{"formula": "Si(100)-(2×1):H with one H on each dimer atom", "case": "etch step (*Ge)2(*SiH)SiF + HF(g) → (*Ge)(*SiH)SiF2 + *GeH (HF breaking the Si-Ge back bond; Ge in place of two of the site's Si neighbours), 1.18 nm² supercell", "xc": "transition-state theory on r2SCAN+rVV10", "remark": "this method missed its lab check on barriers", "log10 of the rate of crossing the barrier in s⁻¹ (from the gas at 1 Torr, per free site, 25 °C)": -14.6, "log10 of the rate of crossing the barrier in s⁻¹ (from the gas at 1 Torr, per free site, 250 °C)": -7.1, "log10 of the rate of crossing the barrier in s⁻¹ (from the gas at 1 Torr, per free site, 600 °C)": -3.0, "log10 of the rate constant of crossing the barrier in s⁻¹ (from the adsorbed state, 25 °C)": -10.8, "log10 of the rate constant of crossing the barrier in s⁻¹ (from the adsorbed state, 250 °C)": -1.0, "log10 of the rate constant of crossing the barrier in s⁻¹ (from the adsorbed state, 600 °C)": 4.3}
{"formula": "amorphous SiO2 (4.1 OH/nm²)", "case": "etch step (*O)2SiF2 + H2O(g) → (*O)SiF2(OH) + *OH (H2O breaking the Si-O back bond), Si site with initial d(Si–F) = 1.58, 1.58 Å and d(Si–O) = 1.59, 1.61 Å, 1.45 nm² supercell", "xc": "transition-state theory on ωB97M-V//r2SCAN+rVV10", "remark": "r2SCAN+rVV10 missed its lab check on barriers; one patch of a glass that a learned potential made; one site of one small amorphous model; the reference surface relaxed to a lower form; the surface is metastable, as it has a lower form", "log10 of the rate of crossing the barrier in s⁻¹ (from the gas at 1 Torr, per free site, 25 °C)": -10.2, "log10 of the rate of crossing the barrier in s⁻¹ (from the gas at 1 Torr, per free site, 250 °C)": -5.0, "log10 of the rate of crossing the barrier in s⁻¹ (from the gas at 1 Torr, per free site, 600 °C)": -2.2, "log10 of the rate constant of crossing the barrier in s⁻¹ (from the adsorbed state, 25 °C)": -4.7, "log10 of the rate constant of crossing the barrier in s⁻¹ (from the adsorbed state, 250 °C)": 2.8, "log10 of the rate constant of crossing the barrier in s⁻¹ (from the adsorbed state, 600 °C)": 6.7}